Calculated properties

[HSEsol] WZrPdSe6 [No. 8], 2D form, 1 layer (remark: doubtful): work function = 5.78 eV
[DFT-PBEsol] Ga2InAs3 [No. 25], neutral missing gallium atom (VGa) (site 3 of 3), 24-atom cell: computed gap between filled and empty levels = 0.000 eV